Al₆MoNb in P4/mmm, no. 123 | r2SCAN | mean Nb Bader volume 20.8 Å³ | mean Mo Bader volume 26.0 Å³ | mean Al Bader volume 12.7 Å³
Au₂Pt₂Ca₇ in Imm2, no. 44 | r2SCAN | mean Ca Bader volume 16.0 Å³ | mean Pt Bader volume 47.3 Å³ | mean Au Bader volume 45.8 Å³
Ba2La4As3O2 in I4/mmm | r2SCAN+rVV10 | mean Ba Bader volume 30.3 Å³ | mean La Bader volume 22.7 Å³ | mean As Bader volume 39.6 Å³ | mean O Bader volume 14.3 Å³
Al₇Ag₂Ca₃ in R3̄m, no. 166 | r2SCAN | mean Ca Bader volume 14.5 Å³ | mean Ag Bader volume 25.8 Å³ | mean Al Bader volume 21.0 Å³
Bi₄PtPd₂ in C2/m, no. 12 | r2SCAN+rVV10 | mean Pd Bader volume 20.3 Å³ | mean Pt Bader volume 22.3 Å³ | mean Bi Bader volume 26.6 Å³
HfRhPdCu in Pmmm | r2SCAN | mean Hf Bader volume 12.2 Å³ | mean Rh Bader volume 17.6 Å³ | mean Pd Bader volume 17.2 Å³ | mean Cu Bader volume 12.5 Å³
Pt₂NiMg₃ in Cmmm, no. 65 | r2SCAN | mean Mg Bader volume 5.2 Å³ | mean Ni Bader volume 19.6 Å³ | mean Pt Bader volume 27.2 Å³
GaFeMn₁₄ in Cmmm, no. 65 | r2SCAN | mean Mn Bader volume 14.1 Å³ | mean Fe Bader volume 14.4 Å³ | mean Ga Bader volume 16.3 Å³